{"compound": "ordered Ge0.25Si0.75", "space_group": "P-4m2, no. 115", "system": "[100] axis strained uniaxially by +0.8%", "method": "PBEsol", "energy relative to the unstrained cell [meV/atom]": 0.617, "uniaxial stress, positive in tension [GPa]": 1.196}
{"compound": "VPd7", "space_group": "I4/mmm", "system": "-1% uniaxial strain along [110]", "method": "PET-OMAD-S (machine-learned potential)", "energy relative to the unstrained cell [meV/atom]": 0.817, "uniaxial stress, positive in tension [GPa]": -1.953}
{"compound": "ordered In0.8Al0.2P0.8Sb0.2", "space_group": "Imm2, no. 44", "system": "uniaxially strained by +1.5% along [010], zero transverse strain", "method": "PET-OMAD-S (machine-learned potential)", "energy relative to the unstrained cell [meV/atom]": 1.817, "uniaxial stress, positive in tension [GPa]": 1.492}
{"compound": "Cu", "system": "uniaxially strained by +2% along [001], zero transverse strain", "method": "MEAM (force field)", "energy relative to the unstrained cell [meV/atom]": 2.492, "uniaxial stress, positive in tension [GPa]": 3.337}
{"compound": "Cu2ZnSnS4", "space_group": "I-4", "system": "-3% uniaxial strain along [001]", "method": "vdW-DF2", "energy relative to the unstrained cell [meV/atom]": 2.678, "uniaxial stress, positive in tension [GPa]": -1.215}
{"compound": "hcp Ti", "system": "strained +4.5% in shear between [11-20] and [1-100]", "method": "MEAM (force field)", "energy relative to the unstrained cell [meV/atom]": 5.029, "shear stress [GPa]": 2.062}
{"compound": "HfZr2S2Se4", "space_group": "P3m1, no. 156", "system": "under biaxial strain of +1.5% in the (0001) plane, other dimensions fixed", "method": "r2SCAN+D3(BJ)", "energy relative to the unstrained cell [meV/atom]": 5.172, "mean in-plane stress, positive in tension [GPa]": 2.187}
{"compound": "α-GeTe", "system": "uniaxially strained by +1% along [1-100], zero transverse strain", "method": "MACE-MPA-0 (machine-learned potential)", "energy relative to the unstrained cell [meV/atom]": 0.644, "uniaxial stress, positive in tension [GPa]": 0.716}
{"compound": "SrPdPt2O6", "space_group": "Cmmm, no. 65", "system": "under biaxial strain of +4.5% in the (100) plane", "method": "SevenNet-0 (machine-learned potential)", "energy relative to the unstrained cell [meV/atom]": 41.17, "mean in-plane stress, positive in tension [GPa]": 11.47}
{"compound": "AcAgOSe", "space_group": "P4/nmm, no. 129", "system": "under biaxial strain of +0.5% in the (110) plane", "method": "PBEsol", "energy relative to the unstrained cell [meV/atom]": 0.388, "mean in-plane stress, positive in tension [GPa]": 0.605}
{"compound": "SnO", "space_group": "Pmn21", "system": "-1% biaxial strain in the (001) plane", "method": "LDA", "remark": "doubtful: it relaxed to a cell whose proportions differ from the given one's by over 8%", "energy relative to the unstrained cell [meV/atom]": 0.802, "mean in-plane stress, positive in tension [GPa]": -0.676}
{"compound": "BN", "space_group": "F-43m, no. 216", "system": "[001] axis strained uniaxially by +1.2%", "method": "TM", "energy relative to the unstrained cell [meV/atom]": 1.801, "uniaxial stress, positive in tension [GPa]": 8.678}
{"compound": "cubic CaZrF6", "space_group": "Fm-3m", "system": "+1.6% biaxial strain in the (001) plane", "method": "r2SCAN", "energy relative to the unstrained cell [meV/atom]": 4.910, "mean in-plane stress, positive in tension [GPa]": 2.399}
{"compound": "wurtzite BeTe", "system": "under biaxial strain of -1.2% in the (0001) plane", "method": "GFN1-xTB (tight binding)", "energy relative to the unstrained cell [meV/atom]": 4.197, "mean in-plane stress, positive in tension [GPa]": -2.677}
{"compound": "Rb2NaInF6", "space_group": "I4/m, no. 87", "system": "under biaxial strain of +1.2% in the (110) plane", "method": "BLYP+D3(BJ)", "remark": "doubtful", "energy relative to the unstrained cell [meV/atom]": 1.110, "mean in-plane stress, positive in tension [GPa]": 0.972}
{"compound": "chalcopyrite CuInTe2", "system": "under biaxial strain of -0.5% in the (110) plane", "method": "PBEsol+D3", "energy relative to the unstrained cell [meV/atom]": 0.463, "mean in-plane stress, positive in tension [GPa]": -0.472}
{"compound": "ordered AlP0.5As0.25Sb0.25", "space_group": "Amm2, no. 38", "system": "under biaxial strain of -1.5% in the (001) plane", "method": "r2SCAN", "energy relative to the unstrained cell [meV/atom]": 4.033, "mean in-plane stress, positive in tension [GPa]": -1.891}
{"compound": "ordered In0.4Al0.6P0.8Sb0.2", "space_group": "R3m, no. 160", "system": "under biaxial strain of -1% in the (11-20) plane", "method": "PBEsol", "energy relative to the unstrained cell [meV/atom]": 2.100, "mean in-plane stress, positive in tension [GPa]": -1.408}
{"compound": "MgZn2S3", "space_group": "P3m1, no. 156", "system": "under biaxial strain of +1% in the (0001) plane, other dimensions fixed", "method": "r2SCAN", "energy relative to the unstrained cell [meV/atom]": 1.981, "mean in-plane stress, positive in tension [GPa]": 1.634}
{"compound": "In2Ga3P4Sb", "space_group": "R3m", "system": "+1.6% biaxial strain in the (0001) plane", "method": "SOGGA", "energy relative to the unstrained cell [meV/atom]": 5.189, "mean in-plane stress, positive in tension [GPa]": 2.239}
{"compound": "VRhZn", "space_group": "P4/nmm, no. 129", "system": "under biaxial strain of -3% in the (001) plane", "method": "PET-OMAD-S (machine-learned potential)", "energy relative to the unstrained cell [meV/atom]": 12.29, "mean in-plane stress, positive in tension [GPa]": -4.957}
{"compound": "AuGeTe4", "space_group": "C2/m, no. 12", "system": "under biaxial strain of +2.4% in the (010) plane", "method": "HSE06", "remark": "doubtful", "energy relative to the unstrained cell [meV/atom]": 4.614}
{"compound": "CuPN2", "space_group": "I-42d, no. 122", "system": "[001] axis strained uniaxially by -1.2%", "method": "PET-OMat-S+D3(BJ) (machine-learned potential)", "energy relative to the unstrained cell [meV/atom]": 0.787, "uniaxial stress, positive in tension [GPa]": -2.209}
{"compound": "HfSb2", "space_group": "P4/nmm, no. 129", "system": "strained +6.75% in shear between [110] and [001]", "method": "PET-OMAD-S (machine-learned potential)", "energy relative to the unstrained cell [meV/atom]": 14.61, "shear stress [GPa]": 2.841}
{"compound": "BaSi6N8O", "space_group": "Imm2, no. 44", "system": "under biaxial strain of -2.4% in the (001) plane", "method": "PBEsol", "energy relative to the unstrained cell [meV/atom]": 18.27, "mean in-plane stress, positive in tension [GPa]": -10.45}
{"compound": "cubic CdO2", "space_group": "Pa-3, no. 205", "system": "under biaxial strain of -3.6% in the (110) plane", "method": "PET-OMAD-S (machine-learned potential)", "energy relative to the unstrained cell [meV/atom]": 15.78, "mean in-plane stress, positive in tension [GPa]": -5.629}
{"compound": "Cu2ZnSnSe4", "space_group": "I-42m", "system": "-0.8% uniaxial strain along [110]", "method": "PBEsol", "energy relative to the unstrained cell [meV/atom]": 0.302, "uniaxial stress, positive in tension [GPa]": -0.545}
{"compound": "ordered Mg0.4Cd0.6S0.2Se0.8", "space_group": "R3m, no. 160", "system": "under biaxial strain of -0.75% in the (0001) plane", "method": "vdW-DF2", "energy relative to the unstrained cell [meV/atom]": 0.885, "mean in-plane stress, positive in tension [GPa]": -0.563}
{"compound": "ordered Mg0.4Cd0.2Zn0.4S", "space_group": "I-4m2, no. 119", "system": "under biaxial strain of +3% in the (001) plane", "method": "LDA", "energy relative to the unstrained cell [meV/atom]": 7.142, "mean in-plane stress, positive in tension [GPa]": 1.738}
{"compound": "GeSi2", "space_group": "P3m1, no. 156", "system": "[0001] axis strained uniaxially by -2.4%", "method": "GFN1-xTB (tight binding)", "energy relative to the unstrained cell [meV/atom]": 5.408, "uniaxial stress, positive in tension [GPa]": -3.169}
{"compound": "1T-HfSe2", "system": "[0001] axis strained uniaxially by -2%", "method": "r2SCAN+D3(BJ)", "energy relative to the unstrained cell [meV/atom]": 1.386, "uniaxial stress, positive in tension [GPa]": -0.848}
{"compound": "Sr4ZnCdBi4", "space_group": "Cm", "system": "+1.2% biaxial strain in the (001) plane", "method": "r2SCAN+rVV10", "energy relative to the unstrained cell [meV/atom]": 1.826, "mean in-plane stress, positive in tension [GPa]": 0.714}